DFT results

We ran r2SCAN on r2SCAN+rVV10 geometries on a freestanding Al2O3 thin film with (100) surfaces and 6 cation layers derived from the bulk θ structure (C2/m) (hkl for a 11.8 × 2.9 × 5.6 Å cell, 2×1 in-plane cell, +3 H2O per face per 33 Å²) (remark: not checked against measurements) and found that its energy relative to the bulk α (corundum, R-3c) phase and free H2O at 0 K is -0.1 meV per cation and its energy of the crystal that it was cut from relative to the bulk α (corundum, R-3c) phase is 54.6 meV per cation.